Simulation summary

formula; space group; system; functional; remark; result
pre-reaction complex of the gas-phase oxidative addition Co(CO)2(NO) + HBr → CoHBr(CO)2(NO); -; spin singlet; PW6B95-D3(BJ)//ωB97X-D3(BJ); "not checked against measurements; spin-contaminated"; relative enthalpy ΔH at 298 K (isolated reactants taken as zero) -34.3 kJ mol⁻¹
gas-phase dissociative ionization e⁻ + GeH3(NMe2) → GeH3 + NMe2⁺ (rearranged) + 2 e⁻; -; -; B2GP-PLYP-D3(BJ)//ωB97X-D3(BJ); not checked against measurements; thermodynamic threshold energy at 0 K 8.80 eV
m-hafnium dioxide; -; Nb_Hf–S_O, charge 0, spin 1/2, on the O site with 3 Hf at a mean 2.08 Å, about C1 symmetry, nucleus: Nb with 6 O at 2.09 to 2.23 Å and 1 S at 2.31 Å, part of the defect and with the most spin; r2SCAN on HSE06 geometries; not checked against measurements; CQ(⁹³Nb) 81.7 MHz
the reaction CHCCHCC* → CHCCHC* + C* on Ir(100); -; -; RPBE//rev-vdW-DF2; -; transition-state energy relative to the adsorbed reactant 1.25 eV
hydrogenated amorphous silicon-carbon alloy (a-SiC:H) with 42 at.% H (model composition Si40C44H60); -; reaction Si-H + H2S → Si-SH + H2 of one molecule with one Si-H bond, a single 1.51 Å bond taken as typical, Si under attack has 1 Si–H and 3 Si–C bonds, leaving H is bonded to 1 Si; r2SCAN+rVV10; "barely checked against measurements; the glass is a bond-switching model; probably about 0.2 eV too low, to judge by coupled cluster on molecules"; "TS energy (relative to the isolated molecule and bare glass) 2.60 eV; E_act with respect to the molecule's most favorable state next to the bond 2.49 eV"
surface step SiH4* + Cl* → SiH3* + HCl* on the Si-terminated CoSi2(111) surface carrying 9.9 preadsorbed Cl per nm²; -; in-plane cell area 1.12 nm²; optB88-vdW//rev-vdW-DF2; "the same calculation in rev-vdW-DF2 missed its lab check on clean surfaces' barriers; the surface itself rearranges; the layer rearranges into a lower form than its reference; an adsorbed state may be short-lived; the layer has a lower arrangement that the search missed; the barrier may be too high, as the path starts above the reactants' lowest state; the layer rearranges into a higher form than its reference, and a lower one may exist; may include a further rebuilding of the surface"; transition-state energy relative to the separately adsorbed products 1.76 eV
the gas-phase dissociation GaMe2(hmds) → GaMe(hmds) + CH3; -; hmds: bis(trimethylsilyl)amido; PBE0-D3(BJ)//ωB97X-D3(BJ); not checked against measurements; BDE at 0 K 3.13 eV
β-gallia; -; Si_Ga–Zn_Ga, charge +1, spin 1/2, on the Ga site with 4 O at a mean 1.84 Å and the Ga site with 4 O at a mean 1.84 Å, about C1 symmetry, nucleus: Ga with 4 O at 1.82 to 1.87 Å, 3.26 Å from the atom with the most spin; HSE; -; "Voronoi spin population of the atom -0.003 electrons; site-projected net spin of s character (PAW sphere) -0.002 electrons; integrated p spin density inside the atomic PAW sphere -0.003 electrons; Nd↑ − Nd↓ in the atom's PAW sphere 0.001 electrons"
2H-WSe2 (P63/mmc) substitutionally doped with nitrogen to 3.2×10²⁰ cm⁻³ (1% of the selenium sites); -; layered bulk, periodic dopants (q = 0), undoped r2SCAN+rVV10 cell, w/o SOC; r2SCAN on r2SCAN+rVV10 geometries; "not checked against measurements; its carriers are neither clearly free nor bound; the valence band edge is ill-defined"; "computed mean in-gap impurity-band position ⟨EIB⟩ − E_VBM (minority spin) 0.12 eV; computed lowest energy of the in-gap impurity band in the minority-spin channel with respect to the valence band edge 0.09 eV; computed energy above Ev of the top of the minority-spin impurity band in the band gap 0.19 eV; in-gap impurity band (IB) occupancy for minority spin 13 %; percentage nitrogen character of the dopant-induced in-gap band in the minority spin channel 11 %; contribution from the neighbours of N to the impurity band in the band gap (minority spin) 14 %"
gaseous TiCl3(hfac)⁺; -; doublet, cation of: trichloro(hexafluoroacetylacetonato)titanium; ωB97X-D3(BJ); -; "minimum bond angle θ(Cl–Ti–O) 91 °; ∠(Cl–Ti–O)_max 142 °; O–Ti–O interatomic angle 85 °"
gaseous ZrCl3(NSi2H6); -; name: trichloro(disilylamido)zirconium; binary-encounter-Bethe (BEB) theory on G0W0 levels//ωB97X-D3(BJ); not checked against measurements; "total electron-impact ionization cross section Q_ion(12 eV) 0.224 Å²; total electron-impact ionization cross section Q_ion(15 eV) 3.43 Å²; total electron-impact ionization cross section Q_ion(20 eV) 9.73 Å²; total electron-impact ionization cross section Q_ion(30 eV) 17.9 Å²; total electron-impact ionization cross section Q_ion(50 eV) 23.8 Å²; total electron-impact ionization cross section Q_ion(70 eV) 24.7 Å²"
EtSH adsorbed on α-cristobalite SiO2(101) with 4.9 Cl per nm²; -; adsorbed as the whole molecule, 0.61 per square nanometre; r2SCAN+rVV10; not checked against measurements; adsorption energy, defined as E(adsorbate/surface) − E(surface) − E(free adsorbate) -0.29 eV
indium(III) phosphide; F-43m, no. 216; ordered Cd-for-In substitution (1 per 8 In sites), F-43m In7CdP8 cell, zero net charge, [111] tensile loading, transverse and shear stresses relaxed; RPBE; "not checked against measurements; earlier instabilities weren't tested"; "ideal tensile strength σ_ideal at the first Cauchy stress maximum 9.27 GPa; ε_eng at peak tensile stress 15 %; solute-induced relative change in the host's ideal strength in tension -0.3 %"
surface reaction Ti(CH3)Cl3* → TiCl3* + CH3* over Si-terminated C54-phase TiSi2(111) pre-covered by 17.6 Ti atoms per square nanometre; -; in-plane cell area 1.36 nm²; rev-vdW-DF2; this method missed its lab check on clean surfaces' barriers; Ea,app (from the gas-phase reactant) -4.79 eV
Co at the Σ19 (331)[1-10] symmetric tilt grain boundary in fcc Cu; -; on Cu sites, solute coverage 0.9 atoms/nm²; LDA + Landauer transport; "the same calculation in r2SCAN missed its lab check on pure metals' clean boundaries; the solute hardly binds there; the solute's site lies off the boundary plane; what a magnetic solute adds depends strongly on the functional; may not be converged"; "specific resistance, ↑ spin channel only 0.510 fΩ m²; spin-down resistance-area product 0.765 fΩ m²"
CaF2; Fm-3m; In on Ca's site next to a vacancy of Ca, in the lowest form on its migration path; GGA-PBEsol; not checked against measurements; "lowest principal value of the elastic dipole tensor for q = -1, EF = E_VBM (positive = expansive) 2.2 eV; intermediate principal value of the elastic dipole tensor (positive = expansive) for charge state -1, Fermi level at the VBM 3.8 eV; elastic dipole tensor, max. principal value (q = -1, EF at VBM, > 0 for expansion) 3.8 eV"
H-covered Ge(110) surface, apart from the reacting sites; -; reaction BCl3(g) → BCl2* + Cl* (dissociative adsorption) at two bonded surface atoms (bare Ge and bare Ge), A = 1.36 nm² per surface cell; r2SCAN+rVV10; not checked against measurements; "binding energy before reaction (negative if bound) -0.35 eV; energy change on going from the separated reactants to the product -1.48 eV"
amorphous In-Ga-Zn oxide (In:Ga:Zn = 4:1:1); -; metal atom (of those within 4 Å) whose 1s level changes most at interstitial H (charge +1); r²SCAN; "such values missed their lab check; a learned potential made the glass; some sites include a lasting rearrangement of the glass"; "⁶⁷Zn nuclear quadrupole coupling constant C_Q (mean absolute value, 4 sites with Zn in that position) 23.4 MHz; minimum magnitude of the ⁶⁷Zn quadrupolar coupling constant C_Q over 4 sites where that atom is Zn 14.6 MHz; upper end of the range of ⁶⁷Zn C_Q magnitudes across 4 sites occupied by zinc 28.6 MHz; 1σ variation over 4 Zn sites in the unsigned ⁶⁷Zn NMR quadrupolar coupling C_Q 6.2 MHz"
thermal ALD of Al3Sc on Al/Sc-terminated Al3Sc(111) from ScBr3, then AlH3(N(CH3)3); -; doses: 10 Pa for 2 s then 100 Pa for 10 s, with 5 s purges; a mean-field microkinetic model on rev-vdW-DF2 (worse than guessing on published processes); "this model missed its lab check; saturation is unsure, as dense layers rebuild the surface; the cycles deposit an excess of the co-reactant's metal, off the film's composition, with solid AlN favoured; the co-reactant alone keeps depositing its own metal; not yet steady"; net number of Al atoms deposited per unit area per cycle at 400 °C 1500 atoms/nm²
amorphous Si3N4 with 4.3 NH2 and 4.3 NH per nm²; -; etch step (*N)2(*NH)Si(OH) + H2O(g) → (*N)2Si(OH)2···*NH2 (H2O adding across the Si-N back bond (to *NH), with a neighbouring group of the surface as the proton's relay), at the Si that starts bonded to O at 1.64, N at 1.71, N at 1.79 and N at 1.86 Å, 1.16 nm² cell; HSE06-D3(BJ)//r2SCAN+rVV10; "r2SCAN+rVV10 missed its lab check on barriers; its edge-sharing tetrahedra may be unusually reactive; one patch of a glass that a learned potential made; one site of one small amorphous model; other bonds change too; the surface is metastable, as it has a lower form"; "intrinsic activation barrier (referenced to the adsorbed reactants) 2.79 eV; transition state energy ETS referenced to the free reactants 2.04 eV; energy barrier for the reverse reaction 4.40 eV"
cubic yttrium(III) oxide; Ia-3, no. 206; Zr_Y, charge 0, spin 1/2, on the Y site with 6 O at a mean 2.28 Å, about C3 symmetry, nucleus: Y with 6 O at 2.25 to 2.33 Å, 3.52 Å from the atom with the most spin, mean of 3 alike; DD-PBE0 on HSE06 geometries; "hardly checked against measurements for such a metal; the isotropic part lacks core polarization"; "isotropic part of the ⁸⁹Y hyperfine tensor -4.10 MHz; A_dip(⁸⁹Y) (A∥ = A_iso + 2A_dip) 0.11 MHz"
hydroxylated anatase TiO2(001) at a terminal OH coverage of 4.7 nm⁻²; -; "Si atom (in Cl5Si2; bonded to 3 Cl and Si) of the adsorbed product of the step O-H* + Si2Cl6 → O-Si(SiCl3)Cl2* + HCl (SiCl3 = trichlorosilyl), adsorbate coverage of 0.78 per nm²"; r2SCAN ΔSCF on r2SCAN+rVV10 geometries; "not checked against measurements; the real surface's full reconstruction is left out; the product may have lower forms"; "BE(Si 2p3/2) − BE(Si 2p3/2, Si bonded to 3 Cl and Si in Si2Cl6 gas) -1.10 eV; Si 2p3/2 BE shift due to initial-state effects (ref. Si bound to 3 Cl and Si in Si2Cl6 vapour) -0.16 eV; relaxation contribution to the Si 2p3/2 chemical shift, referenced to silicon bonded to 3 Cl and one Si in the free Si2Cl6 molecule -0.94 eV"
polar orthorhombic (Pca21) HfO2 with La on 6.25% of the cation sites and compensating vacancies on 1.56% of the O sites; -; (111) film at -3% biaxial strain, one quasi-random Hf30La2O63 cell, uniform polarization reversal with the polar and spacer layers swapping roles; GGA-PBEsol; not checked against measurements; "barrier height for polarization switching 53.9 meV per formula unit; E_reversed − E_initial (dopants fixed in place) 34.8 meV per formula unit; switched charge density along c divided by two (Ps) 52.4 μC cm⁻²"
a-In–Ga–Zn–O with cation ratio In:Ga:Zn = 1:3:6; -; "O atom (bonded to 1 In and 3 Zn; 3.34 Å from the defect) at an O vacancy (charge 0; the missing O was bonded to 1 Ga and 3 Zn; nearest metals Ga at 1.4 Å, Zn at 1.7 Å, Zn at 1.8 Å, Zn at 2.5 Å and Zn at 3.5 Å)"; LAK on r2SCAN geometries; "such values missed their lab check; a learned potential made the glass"; nuclear quadrupole coupling constant C_Q of ¹⁷O 1.06 MHz